First-principles data

| crystal | case | theory | remark | result |
|---|---|---|---|---|
| methyl-functionalized amorphous SiO2 (model of SiOCH) with 2.8 Si-CH3/nm² and 1.4 OH/nm² | H2 adsorbed on a full inhibitor layer of butyltrihydroxysilane (bound by Si(nBu)(OH)3 → SiC4H11O3* + H*; 2.8 per nm²), 1.45 nm² cell | transition-state theory on HSE06-D3(BJ)//r²SCAN+rVV10 | r2SCAN+rVV10 missed its lab check on layers' densities and losses; one patch of a glass that a learned potential made; the slab may have a lower form | molecular desorption activation energy from the local Arrhenius slope at 250 °C 0.02 eV; log10 of the rate coefficient for molecular desorption in s⁻¹ at 150 °C 12.2; log10 of the rate coefficient for molecular desorption in s⁻¹ at 250 °C 12.2; log10 of the rate coefficient for molecular desorption in s⁻¹ at 350 °C 12.2; log10 of the rate coefficient for molecular desorption in s⁻¹ at 450 °C 12.2 |
| clean ruthenium (0001) surface | HfCl4 adsorbed on a full inhibitor layer of p-toluidine (bound by toluidine → C7H8N* + ½ H2; 1.9 per nm²), 1.57 nm² cell | transition-state theory on rev-vdW-DF2//r²SCAN+rVV10 | not checked against measurements; with estimated vibrations | molecular desorption activation energy from the local Arrhenius slope at 250 °C 0.81 eV; log10 of the rate coefficient for molecular desorption in s⁻¹ at 150 °C 7.9; log10 of the rate coefficient for molecular desorption in s⁻¹ at 250 °C 9.8; log10 of the rate coefficient for molecular desorption in s⁻¹ at 350 °C 11.0 |
| amorphous Al2O3 with 7.2 OH per nm² | MoCl5 adsorbed on a full inhibitor layer of trimethoxy(phenyl)silane (bound by SiPh(OMe)3 + H* → SiC8H11O2* + CH4O; 1.8 per nm²), 1.11 nm² cell | transition-state theory on optB88-vdW//r²SCAN+rVV10 | not checked against measurements; one patch of a glass that a learned potential made; the slab has a lower form; with estimated vibrations | molecular desorption activation energy from the local Arrhenius slope at 400 °C 1.08 eV; log10 of the rate coefficient for molecular desorption in s⁻¹ at 250 °C 7.8; log10 of the rate coefficient for molecular desorption in s⁻¹ at 400 °C 10.1; log10 of the rate coefficient for molecular desorption in s⁻¹ at 550 °C 11.6 |
| clean tungsten (110) surface | MoCl5 adsorbed on a full inhibitor layer of phenol (bound by phenol → C6H5O* + ½ H2; 2.7 per nm²), less one molecule per cell,, 1.48 nm² cell | transition-state theory on r²SCAN+rVV10 | not checked against measurements; with estimated vibrations | molecular desorption activation energy from the local Arrhenius slope at 400 °C 4.51 eV; log10 of the attempt frequency for molecular desorption in s⁻¹ at 400 °C 18.7; log10 of the rate coefficient for molecular desorption in s⁻¹ at 250 °C -24.8; log10 of the rate coefficient for molecular desorption in s⁻¹ at 400 °C -15.1; log10 of the rate coefficient for molecular desorption in s⁻¹ at 550 °C -9.0 |
| amorphous HfO2 surface bearing 6.7 OH groups per nm² | (dimethylamino)dimethyl(octyl)silane adsorbed, 2.39 nm² cell | transition-state theory on ωB97M-V//r²SCAN+rVV10 | not checked against measurements; includes a rearrangement of the surface; one patch of a glass that a learned potential made | molecular desorption activation energy from the local Arrhenius slope at 250 °C 1.81 eV; log10 of the rate coefficient for molecular desorption in s⁻¹ at 150 °C -1.3; log10 of the rate coefficient for molecular desorption in s⁻¹ at 250 °C 2.9; log10 of the rate coefficient for molecular desorption in s⁻¹ at 350 °C 5.7; log10 of the rate coefficient for molecular desorption in s⁻¹ at 450 °C 7.6 |
| amorphous WO3 slab with a surface OH density of 4.1 per nm², modeling the native oxide on tungsten | tetrakis(dimethylamido)hafnium adsorbed on a full inhibitor layer of 3-hexyne (bound by hexyne + H* → C6H11*; 2.7 per nm²), less one molecule per cell,, 1.46 nm² cell | transition-state theory on rev-vdW-DF2//r²SCAN+rVV10 | not checked against measurements; one patch of a glass that a learned potential made; with estimated vibrations | molecular desorption activation energy from the local Arrhenius slope at 250 °C 0.73 eV; log10 of the rate coefficient for molecular desorption in s⁻¹ at 150 °C 10.4; log10 of the rate coefficient for molecular desorption in s⁻¹ at 250 °C 12.0 |
| Si0.5Ge0.5(100) with Si–Ge dimers each carrying OH on the Si and H on the Ge, the OH alternating sides along the row | MoO2Cl2 adsorbed on a full inhibitor layer of (dimethylamino)trimethylsilane (bound by SiMe3(NMe2) + H* → SiC3H9* + C2H7N; 3.3 per nm²), less one molecule per cell,, 1.22 nm² cell | transition-state theory on r²SCAN+rVV10 | not checked against measurements; one random arrangement of the alloy; with estimated vibrations | molecular desorption activation energy from the local Arrhenius slope at 400 °C 0.83 eV; log10 of the attempt frequency for molecular desorption in s⁻¹ at 400 °C 17.9; log10 of the rate coefficient for molecular desorption in s⁻¹ at 250 °C 9.9; log10 of the rate coefficient for molecular desorption in s⁻¹ at 400 °C 11.7; log10 of the rate coefficient for molecular desorption in s⁻¹ at 550 °C 12.8 |
| clean TiN(100) | Mo(CO)6 adsorbed on a full inhibitor layer of 1,3-dimethylimidazol-2-ylidene (bound by IMe → C5H7N2* + ½ H2; 3.4 per nm²), less one molecule per cell,, 1.78 nm² cell | transition-state theory on r²SCAN+rVV10 | not checked against measurements; with estimated vibrations | molecular desorption activation energy from the local Arrhenius slope at 250 °C 1.08 eV; log10 of the attempt frequency for molecular desorption in s⁻¹ at 250 °C 18.9; log10 of the rate coefficient for molecular desorption in s⁻¹ at 150 °C 6.0; log10 of the rate coefficient for molecular desorption in s⁻¹ at 250 °C 8.5; log10 of the rate coefficient for molecular desorption in s⁻¹ at 350 °C 10.1 |
| amorphous TiO2 with 4.1 OH per nm² | bis(acetylacetonato)dicarbonylruthenium adsorbed, 1.46 nm² cell | transition-state theory on ωB97M-V//r²SCAN+rVV10 | not checked against measurements; a lower, reacted state exists; one patch of a glass that a learned potential made | molecular desorption activation energy from the local Arrhenius slope at 250 °C 1.31 eV; log10 of the rate coefficient for molecular desorption in s⁻¹ at 150 °C 4.7; log10 of the rate coefficient for molecular desorption in s⁻¹ at 250 °C 7.7; log10 of the rate coefficient for molecular desorption in s⁻¹ at 350 °C 9.7; log10 of the rate coefficient for molecular desorption in s⁻¹ at 450 °C 11.1 |
| clean CoSi2(111) terminated by a Si-Co-Si trilayer | MoO2Cl2 adsorbed on a full inhibitor layer of (dimethylamino)trimethylsilane (bound by SiMe3(NMe2) → SiC5H14N* + H*; 2.7 per nm²), less one molecule per cell,, 1.10 nm² cell | transition-state theory on rev-vdW-DF2//r²SCAN+rVV10 | not checked against measurements; with estimated vibrations | molecular desorption activation energy from the local Arrhenius slope at 400 °C 2.19 eV; log10 of the rate coefficient for molecular desorption in s⁻¹ at 250 °C -1.9; log10 of the rate coefficient for molecular desorption in s⁻¹ at 400 °C 2.9; log10 of the rate coefficient for molecular desorption in s⁻¹ at 550 °C 5.8 |
| bare NiSi(010) slab cut from the Pnma cell with b as its shortest edge | MoCl5 adsorbed on a full inhibitor layer of butanethiol (bound by BuSH → C4H9S* + H*; 4.4 per nm²), 1.13 nm² cell | transition-state theory on r²SCAN+rVV10 | not checked against measurements; each molecule is taken to wait as the bound ion; the adsorbed precursor is ionized, so this holds only at about one per cell; the slab has a lower form; with estimated vibrations | molecular desorption activation energy from the local Arrhenius slope at 400 °C 1.52 eV; log10 of the attempt frequency for molecular desorption in s⁻¹ at 400 °C 16.8; log10 of the rate coefficient for molecular desorption in s⁻¹ at 250 °C 2.2; log10 of the rate coefficient for molecular desorption in s⁻¹ at 400 °C 5.5; log10 of the rate coefficient for molecular desorption in s⁻¹ at 550 °C 7.5 |
| hydroxylated monoclinic ZrO2(-111), with 4.5 bridging OH per nm², carrying the product of O-H* + MoO2(acac)2 → O-MoO2(acac)* + Hacac | H2 adsorbed, 1.33 nm² cell | transition-state theory on ωB97M-V//r²SCAN+rVV10 | not checked against measurements | molecular desorption activation energy from the local Arrhenius slope at 250 °C 0.10 eV; log10 of the rate coefficient for molecular desorption in s⁻¹ at 150 °C 12.6; log10 of the rate coefficient for molecular desorption in s⁻¹ at 250 °C 12.8; log10 of the rate coefficient for molecular desorption in s⁻¹ at 350 °C 12.9; log10 of the rate coefficient for molecular desorption in s⁻¹ at 450 °C 13.0 |
| clean rhodium (111) surface | MoO2Cl2 adsorbed on a full inhibitor layer of (dimethylamino)trimethylsilane (bound by SiMe3(NMe2) → SiC5H14N* + ½ H2; 2.0 per nm²), less one molecule per cell,, 0.99 nm² cell | transition-state theory on optB88-vdW//r²SCAN+rVV10 | not checked against measurements; its electronic state is in doubt; r2SCAN+rVV10's magnetism here may be an artefact; with estimated vibrations | molecular desorption activation energy from the local Arrhenius slope at 400 °C 2.22 eV; log10 of the rate coefficient for molecular desorption in s⁻¹ at 250 °C -4.4; log10 of the rate coefficient for molecular desorption in s⁻¹ at 400 °C 0.4; log10 of the rate coefficient for molecular desorption in s⁻¹ at 550 °C 3.4 |
| amorphous Si3N4 with 4.3 NH2 and 4.3 NH per nm² | tris(methylcyclopentadienyl)yttrium adsorbed, 1.16 nm² cell | transition-state theory on r²SCAN+rVV10 | not checked against measurements; one patch of a glass that a learned potential made; the reference surface relaxed to a lower form; the slab has a lower form | molecular desorption activation energy from the local Arrhenius slope at 250 °C 1.35 eV; log10 of the attempt frequency for molecular desorption in s⁻¹ at 250 °C 19.4; log10 of the rate coefficient for molecular desorption in s⁻¹ at 150 °C 3.3; log10 of the rate coefficient for molecular desorption in s⁻¹ at 250 °C 6.4; log10 of the rate coefficient for molecular desorption in s⁻¹ at 350 °C 8.5; log10 of the rate coefficient for molecular desorption in s⁻¹ at 450 °C 10.0 |
| bare tetragonal W2N(001), of the β-Mo2N type | bis(ethylcyclopentadienyl)ruthenium adsorbed on a full inhibitor layer of (dimethylamino)trimethylsilane (bound by SiMe3(NMe2) → SiC5H14N* + ½ H2; 2.0 per nm²), less one molecule per cell,, 1.46 nm² cell | transition-state theory on rev-vdW-DF2//r²SCAN+rVV10 | not checked against measurements; its electronic state is in doubt; the slab has a lower form; with estimated vibrations | molecular desorption activation energy from the local Arrhenius slope at 250 °C 0.99 eV; log10 of the rate coefficient for molecular desorption in s⁻¹ at 150 °C 7.7; log10 of the rate coefficient for molecular desorption in s⁻¹ at 250 °C 10.0; log10 of the rate coefficient for molecular desorption in s⁻¹ at 350 °C 11.5 |
| bare Ir(111) | MoO2Cl2 adsorbed on a full inhibitor layer of aniline (bound by aniline → aniline*; 1.3 per nm²), 1.59 nm² cell | transition-state theory on optB88-vdW//r²SCAN+rVV10 | not checked against measurements; with estimated vibrations | molecular desorption activation energy from the local Arrhenius slope at 400 °C 2.26 eV; log10 of the rate coefficient for molecular desorption in s⁻¹ at 250 °C -3.9; log10 of the rate coefficient for molecular desorption in s⁻¹ at 400 °C 1.0; log10 of the rate coefficient for molecular desorption in s⁻¹ at 550 °C 4.1 |
| clean platinum (111) surface | HfCl4 adsorbed on a full inhibitor layer of butanal (bound by butanal → C4H7O* + ½ H2; 5.4 per nm²), less one molecule per cell,, 1.67 nm² cell | transition-state theory on rev-vdW-DF2//r²SCAN+rVV10 | not checked against measurements; the reference layer relaxed to a lower form; with estimated vibrations | molecular desorption activation energy from the local Arrhenius slope at 250 °C 0.75 eV; log10 of the rate coefficient for molecular desorption in s⁻¹ at 150 °C 8.2; log10 of the rate coefficient for molecular desorption in s⁻¹ at 250 °C 9.9; log10 of the rate coefficient for molecular desorption in s⁻¹ at 350 °C 11.1 |
| Mo(110)-(2×1)-O (0.5 ML, threefold hollow sites) | MoO2Cl2 adsorbed on a full inhibitor layer of aniline (bound by aniline → C6H6N* + ½ H2; 3.9 per nm²), less one molecule per cell,, 1.82 nm² cell | transition-state theory on optB88-vdW//r²SCAN+rVV10 | not checked against measurements; with estimated vibrations | molecular desorption activation energy from the local Arrhenius slope at 400 °C 1.76 eV; log10 of the rate coefficient for molecular desorption in s⁻¹ at 250 °C 0.8; log10 of the rate coefficient for molecular desorption in s⁻¹ at 400 °C 4.6; log10 of the rate coefficient for molecular desorption in s⁻¹ at 550 °C 7.0 |
| OH-passivated 4H-SiC(0001) (one Si–OH bond per topmost Si) | bis(cyclopentadienyl)ruthenium adsorbed, 0.98 nm² cell | transition-state theory on ωB97M-V//r²SCAN+rVV10 | not checked against measurements; on the hexagonally stacked one of this polytype's two terraces | molecular desorption activation energy from the local Arrhenius slope at 250 °C 0.51 eV; log10 of the rate coefficient for molecular desorption in s⁻¹ at 150 °C 10.1; log10 of the rate coefficient for molecular desorption in s⁻¹ at 250 °C 11.3; log10 of the rate coefficient for molecular desorption in s⁻¹ at 350 °C 12.1; log10 of the rate coefficient for molecular desorption in s⁻¹ at 450 °C 12.7 |
| hydroxylated rutile SnO2(110), with 4.7 terminal OH and 4.7 bridging OH per nm² | tetrakis(dimethylamido)hafnium adsorbed on a full inhibitor layer of (dimethylamino)trimethylsilane (bound by SiMe3(NMe2) + H* → SiC3H9* + C2H7N; 2.3 per nm²), less one molecule per cell,, 1.29 nm² cell | transition-state theory on optB88-vdW//r²SCAN+rVV10 | not checked against measurements; sensitive to the slab's thickness; with estimated vibrations | molecular desorption activation energy from the local Arrhenius slope at 250 °C 1.32 eV; log10 of the rate coefficient for molecular desorption in s⁻¹ at 150 °C 3.4; log10 of the rate coefficient for molecular desorption in s⁻¹ at 250 °C 6.4; log10 of the rate coefficient for molecular desorption in s⁻¹ at 350 °C 8.4 |
| bare Cu(111) | bis(cyclopentadienyl)dimethylhafnium adsorbed on a full inhibitor layer of acetylacetone (enol) (bound by Hacac → C5H7O2* + ½ H2; 2.7 per nm²), 1.48 nm² cell | transition-state theory on optB88-vdW//r²SCAN+rVV10 | not checked against measurements; with estimated vibrations | molecular desorption activation energy from the local Arrhenius slope at 250 °C 0.75 eV; log10 of the rate coefficient for molecular desorption in s⁻¹ at 150 °C 8.9; log10 of the rate coefficient for molecular desorption in s⁻¹ at 250 °C 10.6; log10 of the rate coefficient for molecular desorption in s⁻¹ at 350 °C 11.7 |
| model native oxide of Mo: a-MoO3, 4.1 OH nm⁻² | tricarbonyl(trimethylenemethane)ruthenium adsorbed on a full inhibitor layer of pyridine (bound by pyridine → C5H4N* + H*; 2.0 per nm²), 1.46 nm² cell | transition-state theory on optB88-vdW//r²SCAN+rVV10 | not checked against measurements; a structure isn't fully relaxed; one patch of a glass that a learned potential made; with estimated vibrations | molecular desorption activation energy from the local Arrhenius slope at 250 °C 0.93 eV; log10 of the rate coefficient for molecular desorption in s⁻¹ at 150 °C 6.5; log10 of the rate coefficient for molecular desorption in s⁻¹ at 250 °C 8.6; log10 of the rate coefficient for molecular desorption in s⁻¹ at 350 °C 10.0 |
| clean TiC(100) | tetrakis(dimethylamido)hafnium adsorbed on a full inhibitor layer of butanethiol (bound by BuSH → C4H9S* + H*; 2.5 per nm²), 1.21 nm² cell | transition-state theory on rev-vdW-DF2//r²SCAN+rVV10 | not checked against measurements; with estimated vibrations | molecular desorption activation energy from the local Arrhenius slope at 250 °C 0.70 eV; log10 of the rate coefficient for molecular desorption in s⁻¹ at 150 °C 10.7; log10 of the rate coefficient for molecular desorption in s⁻¹ at 250 °C 12.3 |
| clean cobalt (0001) surface | tricarbonyl(1,3-cyclohexadiene)ruthenium adsorbed, 0.84 nm² cell | transition-state theory on optB88-vdW//r²SCAN+rVV10 | not checked against measurements | molecular desorption activation energy from the local Arrhenius slope at 250 °C 2.41 eV; log10 of the rate coefficient for molecular desorption in s⁻¹ at 150 °C -8.3; log10 of the rate coefficient for molecular desorption in s⁻¹ at 250 °C -2.8; log10 of the rate coefficient for molecular desorption in s⁻¹ at 350 °C 0.9; log10 of the rate coefficient for molecular desorption in s⁻¹ at 450 °C 3.6 |